With rev-vdW-DF2, we obtain for atomic I adsorbed on Al/Sc-terminated Al3Sc(111) a shortest bond from adsorbate I to surface Sc of 2.88 Å and a shortest bond from adsorbate I to surface Al of 3.02 Å.